First-principles data

- WPtPd [Imm2, #44], -3.6% biaxial strain in the (001) plane: r²SCAN density of states within about 0.2 eV of the Fermi level 0.499 states/eV per atom, mean Fermi velocity 5.512 10⁵ m/s